Within AFQMC on cohesion (against r2SCAN), AgSbTeO6 in P312 is found to have an AFQMC correction to the cohesive energy of -0.04 eV per atom.
Within AFQMC on cohesion (against r2SCAN), CsAgCdH4 in F-43m is found to have an AFQMC correction to the cohesive energy of -0.03 eV per atom.